DFT results

compound; theory; Ir–C distance in the transition state, breaking bond [Å]; length of the forming C-H bond in the transition state [Å]; abs(ν_imag) at the TS, rigid slab [cm^-1]; Bader charge on the adsorbate in the transition state (net) [e]; ΔE_ZPE‡ for the forward reaction [eV]
the reaction Ir(C2H5)Cl2* + H* → IrCl2* + C2H6* on Ir(111); rev-vdW-DF2; 2.19; 1.53; 716; -0.20; -0.01